Simulation summary

zinc-blende MgTe by Boltzmann equation in r2SCAN => ratio of coherence conductivity κ_c to total lattice thermal conductivity κ_L at 300 K (BTE with the r2SCAN functional) 0.64 %, max/min LTC anisotropy at 300 K (DFT-r2SCAN + BTE) 1.00, r2SCAN BTE phonon thermal conductivity κ_ph in the direction of poorest heat conduction at 300 K 18.13 W/mK, mean ratio of phonon line width to phonon frequency at 300 K (DFT-BTE, r2SCAN) 0.79 %, Tr(κ_L)/3 at 300 K from DFT (r2SCAN) and the Boltzmann transport equation 18.13 W/mK, isotropically averaged lattice contribution to the thermal conductivity for a crystallite size of 20 nm at 300 K (DFT, r2SCAN) 3.15 W/mK
rhombohedral LiGe3SbTe5 (space group R3m, No. 160) by Boltzmann equation in r2SCAN+rVV10 => ratio of coherence conductivity κ_c to total lattice thermal conductivity κ_L at 300 K (BTE with the r2SCAN functional) 24.00 %, max/min LTC anisotropy at 300 K (DFT-r2SCAN + BTE) 2.62, r2SCAN BTE phonon thermal conductivity κ_ph in the direction of poorest heat conduction at 300 K 0.48 W/mK, mean ratio of phonon line width to phonon frequency at 300 K (DFT-BTE, r2SCAN) 5.90 %, direction-averaged lattice thermal conductivity κ_L at 300 K from dispersion-corrected r2SCAN 1 W/mK
tetragonal ordered CdTe0.2S0.8 (space group I-4m2, No. 119) by Boltzmann equation in r2SCAN+rVV10 => ratio of coherence conductivity κ_c to total lattice thermal conductivity κ_L at 300 K (BTE with the r2SCAN functional) 3.10 %, lattice thermal conductivity anisotropy κ_max/κ_min at 300 K (dispersion-corrected r2SCAN) 1.62, lattice thermal conductivity along the least conductive direction at 300 K (dispersion-corrected r2SCAN) 2.46 W/mK, mean phonon Γ/ω (r2SCAN+vdW, 300 K) 1.5 %, Tr(κ_L)/3 at 300 K from DFT (r2SCAN) and the Boltzmann transport equation 3.48 W/mK
hexagonal NaBeAs (space group P6_3/mmc, No. 194) by Boltzmann equation in r2SCAN+rVV10 => ratio of coherence conductivity κ_c to total lattice thermal conductivity κ_L at 300 K (BTE with the r2SCAN functional) 0.76 %, max/min LTC anisotropy at 300 K (DFT-r2SCAN + BTE) 4.70, r2SCAN BTE phonon thermal conductivity κ_ph in the direction of poorest heat conduction at 300 K 3.17 W/mK, mean ratio of phonon line width to phonon frequency at 300 K (DFT-BTE, r2SCAN) 1.21 %, Tr(κ_L)/3 at 300 K from DFT (r2SCAN) and the Boltzmann transport equation 10.99 W/mK
orthorhombic BaMgF4 (space group Cmc2_1, No. 36) by Boltzmann equation in r2SCAN => ratio of coherence conductivity κ_c to total lattice thermal conductivity κ_L at 300 K (BTE with the r2SCAN functional) 26.00 %, max/min LTC anisotropy at 300 K (DFT-r2SCAN + BTE) 1.58, r2SCAN BTE phonon thermal conductivity κ_ph in the direction of poorest heat conduction at 300 K 1.26 W/mK, mean ratio of phonon line width to phonon frequency at 300 K (DFT-BTE, r2SCAN) 6.00 %, r2SCAN direction-averaged lattice thermal conductivity κ_L at 300 K 1.7 W/mK
stannite CuZn2GaS4 by Boltzmann equation in r2SCAN => ratio of coherence conductivity κ_c to total lattice thermal conductivity κ_L at 300 K (BTE with the r2SCAN functional) 2.00 %, max/min LTC anisotropy at 300 K (DFT-r2SCAN + BTE) 1.04, r2SCAN phonon thermal conductivity κ_ph in the direction of poorest heat conduction at 300 K 16.0 W/mK, mean ratio of phonon line width to phonon frequency at 300 K (DFT-BTE, r2SCAN) 2.30 %, Tr(κ_L)/3 at 300 K from DFT (r2SCAN) and the Boltzmann transport equation 16.14 W/mK
orthorhombic SrZnO2 (space group Pnma, No. 62) by Boltzmann equation in r2SCAN => ratio of coherence conductivity κ_c to total lattice thermal conductivity κ_L at 300 K (BTE with the r2SCAN functional) 6.28 %, max/min LTC anisotropy at 300 K (DFT-r2SCAN + BTE) 1.67, r2SCAN BTE phonon thermal conductivity κ_ph in the direction of poorest heat conduction at 300 K 3.90 W/mK, mean ratio of phonon line width to phonon frequency at 300 K (DFT-BTE, r2SCAN) 2.70 %, r2SCAN direction-averaged lattice thermal conductivity κ_L at 300 K 5.2 W/mK
rhombohedral Ho6WO12 (space group R-3, No. 148) by Boltzmann equation in r2SCAN => ratio of coherence conductivity κ_c to total lattice thermal conductivity κ_L at 300 K (BTE with the r2SCAN functional) 10.68 %, κ_L,max/κ_L,min (r2SCAN, 300 K) 1.32, r2SCAN phonon thermal conductivity κ_ph in the direction of poorest heat conduction at 300 K 3.85 W/mK, r2SCAN average phonon linewidth-to-frequency ratio at 300 K 2.4 %, Tr(κ_L)/3 at 300 K from DFT (r2SCAN) and the Boltzmann transport equation 4.26 W/mK
Mg2Al2Se5 (space group P-3m1) by Boltzmann equation in r2SCAN+rVV10 => ratio of coherence conductivity κ_c to total lattice thermal conductivity κ_L at 300 K (BTE with the r2SCAN functional) 1.97 %, max/min LTC anisotropy at 300 K (DFT-r2SCAN + BTE) 7.83, r2SCAN BTE phonon thermal conductivity κ_ph in the direction of poorest heat conduction at 300 K 1.07 W/mK, mean ratio of phonon line width to phonon frequency at 300 K (DFT-BTE, r2SCAN) 1.92 %, average lattice thermal conductivity at 300 K (r2SCAN, dispersion-corrected for layered and chain structures) 5.94 W/mK
triclinic Sr3Ga3N5 (space group P-1, No. 2) by Boltzmann equation in r2SCAN => ratio of coherence conductivity κ_c to total lattice thermal conductivity κ_L at 300 K (BTE with the r2SCAN functional) 9.40 %, max/min LTC anisotropy at 300 K (DFT-r2SCAN + BTE) 1.33, r2SCAN BTE phonon thermal conductivity κ_ph in the direction of poorest heat conduction at 300 K 3.26 W/mK, r2SCAN average phonon linewidth-to-frequency ratio at 300 K 2.0 %, Tr(κ_L)/3 at 300 K from DFT (r2SCAN) and the Boltzmann transport equation 3.67 W/mK
Tl2BaTe2 (space group R-3m) by Boltzmann equation in r2SCAN+rVV10 => ratio of coherence conductivity κ_c to total lattice thermal conductivity κ_L at 300 K (BTE with the r2SCAN functional) 12.00 %, max/min LTC anisotropy at 300 K (DFT-r2SCAN + BTE) 1.17, r2SCAN BTE phonon thermal conductivity κ_ph in the direction of poorest heat conduction at 300 K 1.04 W/mK, mean ratio of phonon line width to phonon frequency at 300 K (DFT-BTE, r2SCAN) 3.60 %, direction-averaged lattice thermal conductivity κ_L at 300 K from dispersion-corrected r2SCAN 1.2 W/mK
t-ZrO2 by Boltzmann equation in r2SCAN => ratio of coherence conductivity κ_c to total lattice thermal conductivity κ_L at 300 K (BTE with the r2SCAN functional) 8.69 %, max/min LTC anisotropy at 300 K (DFT-r2SCAN + BTE) 1.38, r2SCAN BTE phonon thermal conductivity κ_ph in the direction of poorest heat conduction at 300 K 4.35 W/mK, mean ratio of phonon line width to phonon frequency at 300 K (DFT-BTE, r2SCAN) 5.10 %, Tr(κ_L)/3 at 300 K from DFT (r2SCAN) and the Boltzmann transport equation 5.45 W/mK, isotropically averaged lattice contribution to the thermal conductivity for a crystallite size of 20 nm at 300 K (DFT, r2SCAN) 3.99 W/mK [expt.: thermal conductivity 2.3 W/(m K) (TZP ceramic)]